Simulation summary

Q: What does DFT-r2SCAN give for Cd7ZnS6Se2 in P3m1?
A: The calculated minimum vertical band gap is 1.245 eV.

Task: estimate the HSE06+D3 result for ZrAs2O6F2 in P-3m1 (+2.4% uniaxial strain along [0001], other dimensions held).
Answer: calculated minimum vertical band gap 5.882 eV, strain energy Es -0.142 meV atom⁻¹ and uniaxial stress (+ tensile, − compressive) 0.346 GPa

Task: estimate the DFT-HSE06 result for HgCd2MgS4 in P3m1, #156.
Answer: calculated minimum vertical band gap 1.840 eV, Voigt–Reuss–Hill shear modulus 18.80 GPa, polycrystalline Young's modulus (Hill) 51.02 GPa, elastic stiffness coefficient c11 86.16 GPa, elastic stiffness coefficient c12 50.07 GPa and elastic stiffness coefficient c13 41.95 GPa

Q: What does M05 give for Na2InBiCl6 in R3?
A: The calculated minimum vertical band gap is 5.041 eV.

Q: What does DFT-HSE06 give for Lu8O8H7F in R3m, #160 (at 20 GPa)?
A: The calculated minimum vertical band gap is 4.375 eV and the harmonic average of the effective mass of holes over crystal directions is 1.119 m_e.

Task: estimate the WC result for MgZnHfO4 in Imma.
Answer: calculated minimum vertical band gap 3.351 eV

Task: estimate the HSE06@PBE result for ordered GaSe0.75S0.25 in Cm, #8 (+0.75% shear, axes [010] and [100]).
Answer: calculated minimum vertical band gap 1.893 eV

Task: estimate the r2SCAN+D3(BJ) result for C18H10F3NO6S4 in P-1, #2 (at 1 GPa).
Answer: calculated minimum vertical band gap 1.068 eV